Computed values

With transition-state theory on HSE06-D3(BJ)//r2SCAN+rVV10, we obtain for 1,3-diisopropylimidazol-2-ylidene adsorbed on non-crystalline SiO2 with 4.1 surface OH groups per square nanometer (in-plane cell area 1.45 nm²) (remark: not checked against measurements; one patch of a glass that a learned potential made; the slab has a lower form) an activation energy of non-dissociative desorption at 250 °C (Arrhenius) of 1.58 eV, a base-10 logarithm of the rate constant for desorption of the intact molecule in s⁻¹ at 150 °C of -0.5, a base-10 logarithm of the rate constant for desorption of the intact molecule in s⁻¹ at 250 °C of 3.1, a base-10 logarithm of the rate constant for desorption of the intact molecule in s⁻¹ at 350 °C of 5.5 and a base-10 logarithm of the rate constant for desorption of the intact molecule in s⁻¹ at 450 °C of 7.3.